{"formula": "Re_6 cluster on the bare (0001) surface of θ-TaN with Ta as the outermost layer", "case": "no reaction with the surface", "xc": "r²SCAN+rVV10", "remark": "this method missed its lab check; a larger cell may hold a lower, longer shape; the program warned about an electronic state; the slab's magnetism may be an artefact", "E(heaped or upright) − E(flat-lying) [eV]": 1.68}
{"formula": "supported Fe_4 cluster on a single layer of MoSe2", "case": "no reaction with the surface", "xc": "HSE06+D3(BJ)//r²SCAN+rVV10", "remark": "the same calculation in r2SCAN+rVV10 missed its lab check; rests on an intact structure that is metastable against reacting with the surface; the program warned about an electronic state; the flat form isn't level", "E(heaped or upright) − E(flat-lying) [eV]": 0.04}